| Compound | Symmetry | System | Method | Remark | Result |
|---|---|---|---|---|---|
| Sn2PtS5Se | Cm | sheet, 2 layers | r²SCAN+D3(BJ) | doubtful | ionization energy 6.3 eV |
| MoTa4 | - | (100) thin film, parent-cubic {210} orientation, thickness of about 11 Å, with replacement of the outermost tantalum by niobium | DFT (r2SCAN) | - | WF 3.9 eV |
| MgS2Se2Ta2 | Pnnm | - | DFT (r2SCAN) | - | bulk modulus B 89 GPa |
| Cs2MgPb | Cmcm | neutral Pb antisite on the Mg site (Pb(Mg)), 32-atom cell, chemical potentials of the pure elements | DFT-PBEsol | - | energy of formation 0.1 eV |
| BaMnF4 | Cmc21 | - | LDA+U | not the ground state | magnetic moment 0.8 Bohr magnetons per atom |
| Sr2MgMoO6 | P-1 | P substituting for O (site 1 of 3), 1 in 18 | HISS | - | computed highest occupied to lowest unoccupied eigenvalue gap 1.694 eV; cell spin magnetic moment 1 Bohr magnetons; maximum spin magnetic moment on a single atom 0.497 Bohr magnetons |
| S8Sn3Ti | P2/m | - | DFT (r2SCAN) | - | CBM effective mass 0.69 m₀ |
| strontium orthosilicate | Fddd | - | HISS | - | computed energy band gap 6.5 eV |